Calculated properties

Within r2SCAN, RhSbTe (P2_13, #198) (calculated at 300 K) is found to have a cubic anharmonic force as a percentage of the harmonic force at classical thermal displacements of 13, a four-phonon percentage of the total scattering rate of heat-carrying phonons of 6 and a percentage contribution of tunneling to thermal conductivity of 1. Within r2SCAN+rVV10, Ba6SbP3 (P21/m) (at 300 K) is found to have a cubic anharmonic force as a percentage of the harmonic force at classical thermal displacements of 20, a four-phonon percentage of the total scattering rate of heat-carrying phonons of 6 and a percentage contribution of tunneling to thermal conductivity of 17. Within r2SCAN, Al4C2SeS (I-4) (at 600 K) is found to have a cubic anharmonic force as a percentage of the harmonic force at classical thermal displacements of 20, a four-phonon percentage of the total scattering rate of heat-carrying phonons of 7 and a percentage contribution of tunneling to thermal conductivity of 1. 6H-BaO3Tc (calculated at 600 K) was studied in r2SCAN, where its cubic anharmonic force as a percentage of the harmonic force at classical thermal displacements equals 22, its four-phonon percentage of the total scattering rate of heat-carrying phonons equals 11 and its percentage contribution of tunneling to thermal conductivity equals 20. Within r2SCAN+rVV10, PSe (C2/m, #12) (calculated at 300 K) is found to have a cubic anharmonic force as a percentage of the harmonic force at classical thermal displacements of 16, a four-phonon percentage of the total scattering rate of heat-carrying phonons of 27 and a percentage contribution of tunneling to thermal conductivity of 1. Within r2SCAN+U, MgNiO8P2Sr (P-1, #2) (calculated at 300 K) is found to have a cubic anharmonic force as a percentage of the harmonic force at classical thermal displacements of 13, a four-phonon percentage of the total scattering rate of heat-carrying phonons of 10 and a percentage contribution of tunneling to thermal conductivity of 16. SrCaZnSbAs (Cmc21) (at 300 K) was studied in r2SCAN+rVV10, where its cubic anharmonic force as a percentage of the harmonic force at classical thermal displacements equals 19, its four-phonon percentage of the total scattering rate of heat-carrying phonons equals 7 and its percentage contribution of tunneling to thermal conductivity equals 7. Within r2SCAN+U, Rb2KNi2F7 (I4/mmm) (at 300 K) is found to have a cubic anharmonic force as a percentage of the harmonic force at classical thermal displacements of 24, a four-phonon percentage of the total scattering rate of heat-carrying phonons of 10 and a percentage contribution of tunneling to thermal conductivity of 12. Ca2O6RhZr (P2_1/c, #14) (calculated at 300 K) was studied in r2SCAN, where its cubic anharmonic force as a percentage of the harmonic force at classical thermal displacements equals 16, its four-phonon percentage of the total scattering rate of heat-carrying phonons equals 7 and its percentage contribution of tunneling to thermal conductivity equals 9. Within r2SCAN+rVV10, At2CLu2 (P-3m1, #164) (calculated at 600 K) is found to have a cubic anharmonic force as a percentage of the harmonic force at classical thermal displacements of 23, a four-phonon percentage of the total scattering rate of heat-carrying phonons of 10 and a percentage contribution of tunneling to thermal conductivity of 7. La2CoGeO6 (P21/c) (at 600 K) was studied in r2SCAN+U, where its cubic anharmonic force as a percentage of the harmonic force at classical thermal displacements equals 20, its four-phonon percentage of the total scattering rate of heat-carrying phonons equals 10 and its percentage contribution of tunneling to thermal conductivity equals 28. half-Heusler CoSbTi (calculated at 300 K) was studied in r2SCAN, where its cubic anharmonic force as a percentage of the harmonic force at classical thermal displacements equals 13, its four-phonon percentage of the total scattering rate of heat-carrying phonons equals 3 and its percentage contribution of tunneling to thermal conductivity equals 0.00. spinel Fe2O4Zn (Fd-3m, #227) (calculated at 600 K) was studied in r2SCAN+U, where its cubic anharmonic force as a percentage of the harmonic force at classical thermal displacements equals 24, its four-phonon percentage of the total scattering rate of heat-carrying phonons equals 12 and its percentage contribution of tunneling to thermal conductivity equals 8. Within r2SCAN, Li6O4Zn (P4_2/nmc, #137) (calculated at 300 K) is found to have a cubic anharmonic force as a percentage of the harmonic force at classical thermal displacements of 22, a four-phonon percentage of the total scattering rate of heat-carrying phonons of 6 and a percentage contribution of tunneling to thermal conductivity of 12. Within r2SCAN+U, C2CaNiO6 (R-3, #148) (calculated at 600 K) is found to have a cubic anharmonic force as a percentage of the harmonic force at classical thermal displacements of 18, a four-phonon percentage of the total scattering rate of heat-carrying phonons of 19 and a percentage contribution of tunneling to thermal conductivity of 15. Within r2SCAN, CdMg14O16Zn (P4/mmm, #123) (calculated at 600 K) is found to have a cubic anharmonic force as a percentage of the harmonic force at classical thermal displacements of 17 and a four-phonon percentage of the total scattering rate of heat-carrying phonons of 9. Within r2SCAN+U, AsMnO6Pt (C2/c, #15) (calculated at 600 K) is found to have a cubic anharmonic force as a percentage of the harmonic force at classical thermal displacements of 18, a four-phonon percentage of the total scattering rate of heat-carrying phonons of 5 and a percentage contribution of tunneling to thermal conductivity of 8. Within r2SCAN+rVV10, Cl8EuSr3 (I4/mmm, #139) (calculated at 300 K) is found to have a cubic anharmonic force as a percentage of the harmonic force at classical thermal displacements of 23, a four-phonon percentage of the total scattering rate of heat-carrying phonons of 10 and a percentage contribution of tunneling to thermal conductivity of 15. Within r2SCAN+U, MgCrBO4 (Pnma) (at 300 K) is found to have a cubic anharmonic force as a percentage of the harmonic force at classical thermal displacements of 12, a four-phonon percentage of the total scattering rate of heat-carrying phonons of 2 and a percentage contribution of tunneling to thermal conductivity of 2. melilite-type Ge2OS6Sr2Zn (calculated at 600 K) was studied in r2SCAN, where its cubic anharmonic force as a percentage of the harmonic force at classical thermal displacements equals 25, its four-phonon percentage of the total scattering rate of heat-carrying phonons equals 16 and its percentage contribution of tunneling to thermal conductivity equals 25. Within r2SCAN, delafossite AgO2Rh (calculated at 300 K) is found to have a cubic anharmonic force as a percentage of the harmonic force at classical thermal displacements of 15, a four-phonon percentage of the total scattering rate of heat-carrying phonons of 17 and a percentage contribution of tunneling to thermal conductivity of 0.00. CuHo2O14S2Te2 (P-1, #2) (calculated at 300 K) was studied in r2SCAN, where its cubic anharmonic force as a percentage of the harmonic force at classical thermal displacements equals 14, its four-phonon percentage of the total scattering rate of heat-carrying phonons equals 14 and its percentage contribution of tunneling to thermal conductivity equals 12. Mg3O4Zn (Pmmm, #47) (calculated at 600 K) was studied in r2SCAN, where its cubic anharmonic force as a percentage of the harmonic force at classical thermal displacements equals 19, its four-phonon percentage of the total scattering rate of heat-carrying phonons equals 16 and its percentage contribution of tunneling to thermal conductivity equals 10. Within r2SCAN, As6BaPt4 (C2/c, #15) (calculated at 600 K) is found to have a cubic anharmonic force as a percentage of the harmonic force at classical thermal displacements of 19, a four-phonon percentage of the total scattering rate of heat-carrying phonons of 7 and a percentage contribution of tunneling to thermal conductivity of 4. Within r2SCAN+rVV10, CaIn2Se4 (Cccm, #66) (calculated at 300 K) is found to have a cubic anharmonic force as a percentage of the harmonic force at classical thermal displacements of 19, a four-phonon percentage of the total scattering rate of heat-carrying phonons of 9 and a percentage contribution of tunneling to thermal conductivity of 12. Within r2SCAN+U, Ba2Fe10NiO22Sn2 (P-3m1, #164) (calculated at 300 K) is found to have a cubic anharmonic force as a percentage of the harmonic force at classical thermal displacements of 16, a four-phonon percentage of the total scattering rate of heat-carrying phonons of 9 and a percentage contribution of tunneling to thermal conductivity of 13. Within r2SCAN+rVV10, BaGa2Se4 (Cccm) (at 600 K) is found to have a cubic anharmonic force as a percentage of the harmonic force at classical thermal displacements of 27, a four-phonon percentage of the total scattering rate of heat-carrying phonons of 13 and a percentage contribution of tunneling to thermal conductivity of 10. Within r2SCAN, O7P2Pd (P2_1/c, #14) (calculated at 600 K) is found to have a cubic anharmonic force as a percentage of the harmonic force at classical thermal displacements of 19, a four-phonon percentage of the total scattering rate of heat-carrying phonons of 27 and a percentage contribution of tunneling to thermal conductivity of 22. Ba4CoO12Re2 (R-3m, #166) (calculated at 600 K) was studied in r2SCAN+U, where its cubic anharmonic force as a percentage of the harmonic force at classical thermal displacements equals 23, its four-phonon percentage of the total scattering rate of heat-carrying phonons equals 13 and its percentage contribution of tunneling to thermal conductivity equals 29. Within r2SCAN, Lu2CdS4 (Fd-3m) (at 300 K) is found to have a cubic anharmonic force as a percentage of the harmonic force at classical thermal displacements of 20, a four-phonon percentage of the total scattering rate of heat-carrying phonons of 9 and a percentage contribution of tunneling to thermal conductivity of 3. Within r2SCAN, Gd3CuSnS7 (P63) (at 300 K) is found to have a cubic anharmonic force as a percentage of the harmonic force at classical thermal displacements of 19, a four-phonon percentage of the total scattering rate of heat-carrying phonons of 9 and a percentage contribution of tunneling to thermal conductivity of 14. Within r2SCAN+rVV10, AgAlIn4Se8 (P-42m, #111) (calculated at 600 K) is found to have a cubic anharmonic force as a percentage of the harmonic force at classical thermal displacements of 28, a four-phonon percentage of the total scattering rate of heat-carrying phonons of 37 and a percentage contribution of tunneling to thermal conductivity of 20.